[transition-state theory on rev-vdW-DF2//r2SCAN+rVV10] Si(100)-(2×1) surface with one OH and one H per dimer and all OH groups aligned on one side of the row, reaction O-H* + MoO2Cl2 → O-MoO2Cl* + HCl, in-plane cell area 1.18 nm², pressure of the gas 10 Pa (remark: this method missed its lab check on sticking probabilities): Arrhenius activation energy for reaction from the adsorbed state (250 °C) = 0.56 eV, log10 of the rate constant from the adsorbed state in s⁻¹ at 250 °C = 7.4, log10 of the rate constant of the reverse reaction in s⁻¹ at 250 °C = 10.8, log10 of the fraction of impinging molecules that react at 250 °C = -3.7
[PBEsol (partly with r2SCAN force constants) + T-matrix and Boltzmann transport] alpha-gallium(III) oxide (space group R-3c, rhombohedral), Al_Ga, defect charge q = 0, n_def = 1 × 10^20 cm^-3, orientation-averaged (remark: the same calculation in r2SCAN missed its lab check): κ_lat at 300 K with the defects modeled as pure mass disorder = 14.9 W/m-K, κL (300 K, defect IFC perturbation only) = 15.2 W/m-K
[r2SCAN+rVV10] α-cristobalite SiO2(101) with OSiMe3 and OH coverages of 2.4 and 2.4 nm⁻², N atom (in a molecule with no bond to the surface; bonded to 2 C; accepting an H bond from O) of intact adsorbed pyridine, 0.61 nm⁻² coverage (remark: one of several forms of this termination): d(N–C) = 1.33 Å, H···A contact length of the accepted hydrogen bond (D = O) = 1.64 Å, height along the surface normal, measured from the adsorbate-free slab's topmost heavy atom = -1.2 Å
[r2SCAN+rVV10] shorted capacitor of monoclinic (P21/c) Hf0.5Zr0.5O2 (001) between Ti-ended TiN(111) electrodes, 8 cation planes thick, ordered alloy, clamped to the polar phase's lattice, twofold axis a along the polar phase's long axis, rock-salt TiN strained to fit the film, abrupt single-domain model (remark: not checked against measurements): Pz(mid-film structure) − Pz(cubic fluorite) at zero field = 0.1 μC cm⁻², D (mid-film) = 0.2 μC cm⁻², out-of-plane strain at the film center relative to bulk with the same in-plane lattice parameters = 1.2 %
[r2SCAN+rVV10] free-standing 1T-ZrS2 monolayer with As at the S site (remark: one charge is never the lowest in HSE06 (negative U); such values missed their lab check): transition level ε(+1/0) measured from the VBM = 0.63 eV, transition level ε(+1/0) measured down from the CBM = 0.90 eV, ε(+1/0) vs. vacuum = -6.17 eV, transition level ε(0/−1) measured from the VBM = 0.59 eV, transition level ε(0/−1) measured down from the CBM = 0.95 eV, ε(0/-1) vs. vacuum = -6.21 eV
[harmonic transition-state theory on r2SCAN+rVV10//rev-vdW-DF2] the reaction Mo((CH3)3CN)2Cl2* + Al* → Mo((CH3)3CN)2Cl* + AlCl* on Mo(110) (remark: the same calculation in rev-vdW-DF2 missed its lab check on barriers; the barrier may be far too high, as the path may not begin at the reactant's lowest pose; an earlier saddle may be higher): log10(kf/s⁻¹) at 200 °C, per site at unit coverages = 6.9, log10(kf/s⁻¹) at 300 °C, per site at unit coverages = 7.9, log10(kf/s⁻¹) at 400 °C, per site at unit coverages = 8.6, log10 of the reverse rate constant in s⁻¹ at 300 °C, per site at unit coverages = 8.3
[RPBE//rev-vdW-DF2] *SiFI2 → *SiI2 + *F on the Co/Si-terminated CoSi(100) facet: reaction barrier measured from the adsorbed reactant = 1.70 eV
[ωB97M-V//ωB97X-D3(BJ)] gaseous In(hmds), name: (bis(trimethylsilyl)amido)indium: nitrogen 2p content of the orbital vacated by vertical electron removal = 32 %, indium 5s content of the orbital vacated by vertical electron removal = 32 %, indium 5p content of the orbital vacated by vertical electron removal = 16 %, carbon 2p content of the orbital vacated by vertical electron removal = 9 %, √⟨r²⟩ of the orbital emptied upon vertical ionization = 2.3 Å
[r2SCAN+rVV10] H-covered diamond(111), neutral Sn atom on C's site, periodic cell with a 0.88 nm² cross section (remark: includes a rearrangement of the surface; charges from the smooth valence density): Bader charge of the Sn atom (in the top atomic layer) = 1.45 e, Bader charge of the Sn atom (in the second atomic layer) = 1.50 e, Bader charge of the Sn atom (in the third atomic layer) = 1.70 e, Bader charge of the Sn atom (in the fourth atomic layer) = 1.68 e
[harmonic transition-state theory on r2SCAN+rVV10//rev-vdW-DF2] reaction Mo((CH3)3CNH)((CH3)3CN)(NH)* + H* → Mo((CH3)3CN)(NH)* + (CH3)3CNH2* on Mo/N-terminated β-Mo2N(001) (remark: the same calculation in rev-vdW-DF2 missed its lab check on barriers): log10(kf/s⁻¹) at 200 °C, per site at unit coverages = -7.4, log10(kf/s⁻¹) at 300 °C, per site at unit coverages = -3.8, log10(kf/s⁻¹) at 400 °C, per site at unit coverages = -1.3
[HSE06] N DB with three Ga back bonds near the SiO2/Al0.25Ga0.75N interfaces on the polar faces, SiO2/Al0.25Ga0.75N interface 2, nitrogen-polar (000-1) orientation of the Al0.25Ga0.75N, 1.1 Å into the Al0.25Ga0.75N (remark: one site in one model; the defect moves or rebonds away from this site; this method failed its lab check on Si and SiC): defect transition level (+1/0) above EV of Al0.25Ga0.75N = 1.69 eV
[r2SCAN+rVV10] hydrogenated amorphous silicon carbonitride (SiCN:H) with 39% H (modelled as Si36N22C28H54), reaction Si-C + HF → Si-F + H-C of one molecule with one Si-C bond, at one 1.89 Å bond picked as typical, with the attacked Si bonded to 3 N and 1 C, and the leaving C to 2 H and 2 Si at angles of 107°, 110° and 115° to the bond, in the product (remark: the glass is a bond-switching model): interatomic distance from the attacked Si center to the leaving-group C = 3.46 Å, d(Si–F) between the attacked atom and the F from the molecule = 1.61 Å, distance between the F of the molecule and the transferred H = 2.11 Å, leaving C–transferred H separation = 1.09 Å
[r²SCAN] β-silicon nitride (space group P63/m, hexagonal), As_Si, minimum-energy configuration at every charge state (remark: not checked against measurements): relaxation volume in charge state +1 with the Fermi level at the valence band maximum = 2.6 Å^3, relaxation volume in charge state +1 with the Fermi level at the conduction band minimum = 4.9 Å^3, linear strain dependence of the formation energy under in-plane biaxial tension on (001), defect charge +1, Fermi level pinned at the valence band edge = -76 meV/%, rate of change of the formation energy with uniaxial-stress tensile strain along [100], q = +1, Fermi energy at the valence band edge, lowest value over orientations = -25 meV/%, upper limit over orientations of the formation energy vs. tensile strain slope, uniaxial stress along [100], charge +1, Fermi energy at the valence band edge = -17 meV/%
[one-shot HSE06 on r2SCAN+rVV10 orbitals and geometries] freestanding (11-20)-oriented film of wurtzite ZnO (P63mc, 10 cation layers thick), adsorbate-free (remark: not checked against measurements; the k-mesh can miss a band edge): electron affinity measured from the bulk EC to the mean of the two surface vacuum levels = 4.73 eV
[r2SCAN+rVV10] Mn adatom on a free-standing 1H-WSe2 monolayer with a nearest-neighbour Se divacancy in the top layer, initial adsorption site, atom arriving from below: Bader charge on the Mn atom = 0.72 e, Hirshfeld spin moment of Mn = 5.38 Bohr magnetons, total magnetization = 7 Bohr magnetons, minimum Mn–Se separation = 2.62 Å
[rev-vdW-DF2//r2SCAN+rVV10] defective α-AlF3(01-12) surface with one AlF3 added as an ad-unit, reaction Al(PMe3)* + 3 F* → AlF3(PMe3)(g) at the added Al atom (originally bonded to 5 F), lateral cell area of 1.92 nm² (remark: not checked against measurements; a state may be metastable): E_des of the etch product = 2.26 eV
[LAK on r2SCAN geometries] amorphous In-Ga-Zn-O (In:Ga:Zn = 1:3:6), O atom (bonded to 1 In and 3 Zn at 1.92 to 2.14 Å), pristine, quenched model 3 (remark: such values missed their lab check; a learned potential made the glass): ¹⁷O QCC (C_Q) = -1.67 MHz
[HSE06] near-interfacial V_O in an amorphous Al2O3/In3GaZn2O8 bilayer, both layers amorphous, 1.4 Å into the amorphous Al2O3 from interface 2, total charge +2, reaction: H in the O vacancy + H on a nearby anion → the vacancy + H2 (remark: one path at one site in one model; the reactants have a lower arrangement; the products have a lower arrangement; not checked against measurements): ΔE_rxn = 0.80 eV
[LAK on r2SCAN geometries] F-43m SiGe with [Al_Si] = 1.5×10²¹ cm⁻³ (6.25% of Si sites), ordered alloy, neutral dopants in a periodic supercell, undoped r2SCAN lattice parameters, without SOC (remark: the same calculation in HSE06 missed its lab check): hole optical mass = 0.370 m₀, bare plasma energy = 2.34 eV
[r2SCAN + Boltzmann transport with a constant mean free path] beta-nickel monoaluminide, cell and coordinates from the r²SCAN meta-GGA (remark: this method missed its lab check): Hall carrier concentration nH at 295 K (from the magnitude of the mean RH) = 10.4 ×10²² cm⁻³, Hall mobility μH at 295 K per nanometer of mean free path = 0.824 cm²/(V s)
[ωB97X-D3(BJ)] gaseous MoMe2⁻, sextet, anion of: dimethylmolybdenum (remark: a ground state's spin is unsure): molybdenum–carbon distance (centre to ligand) = 2.304 Å, C–Mo–C interatomic angle = 180 deg
[scalar-relativistic r2SCAN] O + Cl system (two neutral atoms in free space), lowest electronic state found, positive when Cl carries the partial positive charge: net electric dipole at a pair distance of 0.8 Å = -2.35 D, net electric dipole at a pair distance of 0.9 Å = -1.68 D, net electric dipole at a pair distance of 1 Å = -0.88 D, net electric dipole at a pair distance of 1.1 Å = -0.12 D, net electric dipole at a pair distance of 1.2 Å = 0.50 D, net electric dipole at a pair distance of 1.3 Å = 0.93 D
[LAK on r2SCAN geometries] amorphous ternary oxide containing indium and gallium in a mole ratio of 1 to 1, In atom (bonded to 5 O; to 6 O without the defect; 2.35 Å from the defect) at an O vacancy (charge +2; the missing O was bonded to 2 In and 1 Ga; nearest metals In at 2.1 Å, In at 2.4 Å, Ga at 2.6 Å, Ga at 3.6 Å and In at 3.7 Å) (remark: such values missed their lab check, which had only other elements; a learned potential made the glass; includes a lasting rearrangement of the glass): ¹¹⁵In nuclear quadrupole coupling constant (C_Q) = 206 MHz
[ωB97X-D3(BJ)] gaseous SiMe3(iPr)⁺, doublet, cation of: isopropyltrimethylsilane: Hirshfeld charge of the silicon atom = 0.50 e, Hirshfeld charge on each CH3 ligand = 0.02 e, Hirshfeld charge on the isopropyl group = 0.43 e, Hirshfeld spin density on Si = 0.18, Hirshfeld spin density on each methyl ligand = 0.03, Hirshfeld spin population on the isopropyl ligand = 0.71